Simulation summary

We ran PBEsol+SOC on trigonal C$_2$Hf$_3$Si$_2$V (P3m1) and found that its total magnetic moment per atom is 0.05 Bohr magnetons per atom.
We ran rSCAN on MgPtAgIn (F-43m) and found that its near-Fermi-level density of states (DOS, window half-width ≈ 0.2 eV) is 0.278 states/eV per atom and its mean Fermi velocity ⟨v$_F$⟩ is 12.26 10⁵ m/s.
We ran B3PW91 on cubic sodium lithium selenide (NaLiSe) (F$\bar{4}$3m) and found that its calculated band-gap energy is 3.85 eV.
We ran DFT-HSE06 on monoclinic Hf-Mo-Ga compound Hf$_3$MoGa$_2$ (P2/m) and found that its V/N is 18.2 Å³/atom.
We ran DFT-r2SCAN on monoclinic nickel metavanadate (C2/m) (remark: doubtful: it relaxed to a cell whose proportions differ from the given one's by over 8%) and found that its maximum local spin moment is 1.640 μ_B.
When tetragonal CMgSc$_2$Sn (P4/mmm) is calculated with HISS, the near-Fermi-level density of states (DOS, window half-width ≈ 0.4 eV) is 0.075 states/eV per atom.
When tetragonal Ca-Sc-Ni compound CaSc$_2$Ni$_3$ (P4/mmm) is calculated with PET-OMat-S (machine-learned potential) (remark: without LO-TO splitting), the ω$_{max}$(Γ) is 252 cm^-1.
When monoclinic Ge$_3$Se$_6$Sn$_2$ (C2) is calculated with r2SCAN+rVV10 (remark: doubtful: it includes the strain energy of another functional's geometry), the formation energy is -0.27 eV per atom.
When tetragonal copper indium gallium selenide (Cu$_2$InGaSe$_4$) (I$\bar{4}$) ([110] axis strained uniaxially by -1%) is calculated with r2SCAN+D3(BJ)-ATM, the V/N is 22.8 Å³/atom.
When orthorhombic barium strontium sulfide (Ba$_2$SrS$_3$) (Immm) is calculated with DFT-PBEsol (remark: without LO-TO splitting), the ω$_{max}$(Γ) is 213 cm^-1.
We ran WC on orthorhombic tin silicide (SnSi$_3$) (Cmcm) (-1.5% (100) biaxial strain) and found that its near-Fermi-level density of states (DOS, window half-width ≈ 0.2 eV) is 0.206 states/eV per atom.
We ran r2SCAN+D3(BJ) on tetragonal Au$_4$BrClCs$_6$ (I4/mmm) and found that its formation energy is -0.97 eV per atom.
We ran MN12-SX on AlB2N3 (Cmc21) and found that its calculated E$_g$ (direct) is 6.294 eV.
When tetragonal yttrium cobalt phosphide (YCo$_2$P$_2$) (I4/mmm) is calculated with LDA (VWN), the total magnetic moment per atom is 0.24 Bohr magnetons per atom.
When orthorhombic barium calcium sulfide (Ba$_3$CaS$_4$) (Cmmm) is calculated with MS0, the calculated band-gap energy is 2.73 eV.
When K2NaSc3Se6 (Cm, monoclinic) is calculated with DFT-PBEsol (remark: doubtful), the electron effective mass m* is 0.75 mₑ.
We ran PET-OMAD-S (machine-learned potential) on Cu2As (Fm-3m) and found that its Voigt–Reuss–Hill shear modulus is 26.56 GPa, its aggregate Young's modulus Y (VRH) is 73.93 GPa, its C11 is 136.1 GPa, its C12 is 102.5 GPa, its C44 is 36.08 GPa and its ν$_H$ is 0.392.
When tetragonal LuMgNO (P4/mmm) is calculated with PET-OMat-S (machine-learned potential), the C44 is 128.9 GPa, the ν$_H$ is 0.192, the longitudinal wave velocity of the polycrystalline aggregate is 6.394 km/s, the transverse sound velocity v$_t$ of the polycrystalline aggregate is 3.949 km/s and the Debye temperature from elastic wave velocities is 565.9 K.
When cubic strontium aluminum niobate (Fm$\bar{3}$m) is calculated with PET-OMAD-S (machine-learned potential), the V/N is 11.7 Å³/atom.
When Ba2Bi2O2Te3 (C2/m) is calculated with r2SCAN-L (remark: doubtful), the electron effective mass m* is 0.31 mₑ.
When tetragonal yttrium iron gallium carbide (YFe$_2$Ga$_2$C) (P4/mmm) is calculated with DFT-HSE06, the compression modulus is 167 GPa.
When monoclinic GeSbTe$_3$ (P2$_1$/m) (at p = 2 GPa) is calculated with rVV10, the V/N is 30.4 Å³/atom.
When orthorhombic Li$_3$Lu$_2$Pt$_3$ScSn$_3$ (Imm2) (in the Li$_3$Lu$_2$ScPt$_3$Ge$_3$ lattice) is calculated with r2SCAN+SOC, the calculated band-gap energy is 1.16 eV.
We ran DFT-HSE06 on trigonal Al$_2$GaNP$_2$ (P3m1) and found that its calculated E$_g$ (direct) is 0.874 eV.